PBEsol+DMFT at 600 K with a fixed double counting, paramagnetic predicts that LaCo2Ge2 in I4/mmm has a calculated paramagnetic-phase band gap from dynamical mean-field theory of 0.0 eV, a DMFT mass renormalization of 1.69, a DMFT Sommerfeld coefficient Cel/T per formula unit of 29.2 mJ/(mol K²), an instantaneous local moment (DFT+DMFT) of 1.457 Bohr magnetons and a long-time local moment from DMFT of 0.40 Bohr magnetons.

a search for hops corrected in HSE06 (with a learned potential, which alone relaxed some or all structures) gives CaBeAsF in #129 (ion: F, by: vacancy, directions: 1) a F vacancy migration barrier along the lowest-energy path (HSE06) of 0.39 eV.

DFT-r2SCAN gives Na2GaH5 in I41/amd a first-stage gravimetric H2 release capacity of 1.67 %.

DFT-r2SCAN predicts that cubic Laves phase HfW2 has a bulk elastic modulus of 232 GPa.

r²SCAN+U gives the yttrium vanadium oxide Y3VO6 in #206 (remark: the magnetic order is undecided) a magnetic moment per atom of 0.2 μ_B/atom.

PBEsol+DMFT at 600 K, paramagnetic predicts that vanadium monoxide in #59 has a largest DMFT instantaneous on-site magnetic moment (z component) of 2.94 Bohr magnetons, a largest dynamically screened local magnetic moment along a single axis in the paramagnetic phase (DMFT) of 2.86 Bohr magnetons and a calculated energy gap of the paramagnetic state from dynamical mean-field theory of 2.21 eV.

DFT-r2SCAN predicts that the cesium silver aluminum fluoride Cs2AgAlF6 in #225 has a crystal density of 5.20 g cm⁻³, an energy relative to competing phases of -21 meV atom⁻¹ and a cohesive energy of 4.37 eV per atom.

AFQMC on cohesion (against r²SCAN) gives the calcium cadmium oxide Ca3CdO4 in #65 an AFQMC correction to E_coh of -0.12 eV per atom.